At the r2SCAN+rVV10 level, the reaction N-H* + MoCl5 → N-MoCl4* + HCl at a full inhibitor layer of butylamine (bound by BuNH2 → C4H11N*; 1.7 per nm²) on amorphous Si3N4 surface with 4.3 NH2 nm⁻² and 4.3 NH nm⁻² (1.16 nm² cell) (remark: an unconfirmed saddle; one patch of a glass that a learned potential made; the slab has a lower form) shows a reacting Mo-N distance at the transition state of 1.92 Å, a shorter reacting N-H distance at the transition state of 1.06 Å, a d_long(N-H) of the reacting pairs at the TS of 2.69 Å, a reacting Mo-Cl distance at the transition state of 3.39 Å and a reacting H-Cl distance at the transition state of 2.08 Å.